CO2 on O-precovered Ru(0001) (11.8 O/nm²), 1.02 nm² cell / rev-vdW-DF2 / net QTAIM charge on the adsorbate -0.01 e / work-function difference between the surface with and without the adsorbate -0.04 eV / highest harmonic vibrational frequency of the adsorbate 2338 cm-1
(CH3)3CNH/Mo(111) / rev-vdW-DF2 / net QTAIM charge on the adsorbate -0.57 e / ΔΦ upon adsorption (1 adsorbate per 1.2 nm²) -0.63 eV / highest harmonic vibrational frequency of the adsorbate 3219 cm-1
SF4 on hydroxylated α-cristobalite SiO2(101) with 4.9 Q3 silanols per nm², coverage 0.61 per nm², intact / r2SCAN+rVV10 / net atoms-in-molecules (Bader) charge on the adsorbate -0.02 e / vacuum level shift ΔE_vac due to adsorption -0.03 eV